First-principles data

- Co (R-3m), (0001) surface, 22.6 Å film: r²SCAN+rVV10 (remark: doubtful: it includes the strain energy of another functional's geometry) surface energy σ 2.59 J/m^2 [measured: Co (Fm-3m): mean surface energy 2.282 J/m² (high temperature, near melting point)]
- (100)-oriented WRh surface (Pmma), thickness t = 13.2 Å: DFT-PBEsol surface energy σ 2.79 J/m^2